{"formula": "YRu2IrB", "sg": "P4/mmm", "xc": "r2SCAN meta-GGA", "DOS(E_F) (with SOC) [per eV per atom]": 0.58, "atomisation energy per atom including spin-orbit effects [eV/atom]": 6.26}
{"formula": "DyPtGe2", "sg": "Immm", "xc": "r2SCAN meta-GGA", "bulk modulus [GPa]": 125}
{"formula": "PbBi2MgO6", "sg": "R3", "xc": "r2SCAN meta-GGA", "calculated spin-orbit-corrected direct band-gap energy [eV]": 2.77}
{"formula": "La3Ni8Ga", "sg": "R3m", "xc": "r2SCAN meta-GGA", "ρλ product along the least favorable axis [×10⁻¹⁶ Ω m²]": 36.9}
{"formula": "Mn2CrVSe6", "sg": "R3", "xc": "r2SCAN meta-GGA", "occupation n_4p per Se atom": 4.7, "mean energy of the filled selenium 4p states measured from the Fermi level [eV]": -3.18}
{"formula": "CuAmOSe", "sg": "P4/nmm", "xc": "r2SCAN meta-GGA", "ρλ product along the least favorable axis [×10⁻¹⁶ Ω m²]": 111, "degree of spin polarization of the current [%]": 100}
{"formula": "CrRh8", "sg": "I4/mmm", "xc": "r2SCAN meta-GGA", "elastic stiffness constant C11 [GPa]": 479, "elastic stiffness constant C12 [GPa]": 98.4, "elastic stiffness constant C13 [GPa]": 178, "elastic stiffness constant C33 [GPa]": 395, "elastic stiffness constant C44 [GPa]": 190, "elastic stiffness constant C66 [GPa]": 113}
{"formula": "YCo2GeC", "sg": "Cmcm", "xc": "r2SCAN meta-GGA", "principal component of the electric field gradient at the yttrium site [×10²¹ V/m²]": 3.27, "electric field gradient asymmetry η at the yttrium nucleus": 0.90, "principal component of the electric field gradient at the cobalt site [×10²¹ V/m²]": 4.38, "electric field gradient asymmetry η at the cobalt nucleus": 0.27, "magnitude of C_Q(Co) [MHz]": 44.5, "frequency of the uppermost Co NQR line [MHz]": 9.46}
{"formula": "Ag2CrTe4", "sg": "Imma", "xc": "r²SCAN+rVV10", "average net Bader charge per Ag atom [e]": 0.13, "average net Bader charge per Cr atom [e]": 1.00, "average net Bader charge per Te atom [e]": -0.32}
{"formula": "FeGeF4", "sg": "C2/c", "xc": "r²SCAN+U+rVV10", "bulk modulus [GPa]": 26}
{"formula": "Ba2Au17", "sg": "R-3m", "xc": "r2SCAN meta-GGA", "unscreened Drude plasma frequency ħω_p [eV]": 3.60, "lowest principal unscreened plasma frequency [eV]": 3.03, "Q_LSP (−ε′/ε″) at 633 nm": 0.91, "solar energy absorption of an opaque layer [%]": 33, "visible light transmittance of a 10 nm film [%]": 40, "width of the photon-energy range with hyperbolic dispersion [eV]": 0.00}
{"formula": "Na2MnPa2Se6", "sg": "C2/m", "xc": "r²SCAN+rVV10", "principal component of the electric field gradient at the sodium site [×10²¹ V/m²]": -0.166, "electric field gradient asymmetry η at the sodium nucleus": 0.21, "magnitude of C_Q(Na) [MHz]": 0.418, "frequency of the uppermost Na NQR line [MHz]": 0.210, "principal component of the electric field gradient at the manganese site [×10²¹ V/m²]": -1.95, "electric field gradient asymmetry η at the manganese nucleus": 0.37}
{"formula": "SrTiF6", "sg": "R-3m", "xc": "r²SCAN shifted to the HSE06 gap", "long-wavelength limit of the optical refractive index n_∞": 1.59, "clamped-ion dielectric permittivity ε(∞)": 2.52, "real part of the complex refractive index at 589 nm": 1.60, "double refraction at long wavelengths": 0.031, "birefringence Δn at 589 nm": 0.032, "Abbe value": 55}
{"formula": "Fe5O2F8", "sg": "P2_1/c", "xc": "r²SCAN+U shifted to the HSE06 gap", "long-wavelength limit of the optical refractive index n_∞": 1.76, "clamped-ion dielectric permittivity ε(∞)": 3.09, "real part of the complex refractive index at 589 nm": 1.83, "double refraction at long wavelengths": 0.184, "birefringence Δn at 589 nm": 0.262, "direct absorption onset at α = 1 μm⁻¹ [eV]": 2.97}
{"formula": "C8H16O4", "sg": "I4", "xc": "r²SCAN+rVV10", "E_f [eV/atom]": -0.4}
{"formula": "C11H15N3O3", "sg": "P-1", "xc": "r²SCAN+rVV10", "conduction-band effective mass 7° off the ac-plane normal [m_0]": 1.4, "effective electron mass in the a direction [m_0]": 7.6}